Computed values

NbMoAl$_{10}$ intermetallic (R-3, No. 148), neutral Mo on the Nb site (Mo$_{\mathrm{Nb}}$), 48-atom cell, from the pure elements by rVV10 (remark: doubtful: it includes the strain energy of another functional's geometry) -> defect formation energy -0.1 eV
Hf$_{2}$ZrTaO$_{8}$ (hafnium zirconium tantalum oxide) (Amm2, No. 38), neutral Ta interstitial (Ta$_{\mathrm{i}}$), 24-atom cell by r²SCAN (remark: doubtful) -> density of states within about 0.4 eV of the Fermi level 0.263 states/eV per atom
Cd$_{4}$MgZn$_{3}$Se$_{3}$Te$_{5}$ (Pm, No. 6) by PET-OMat-S (machine-learned potential) -> transverse speed of sound in a polycrystal 1.804 km/s, elastic Debye temperature 191.6 K
hexagonal-diamond Ge (P63/mmc), (10-11) surface, 10.9 Å film, hydrogen-capped by LDA -> electron affinity 3.4 eV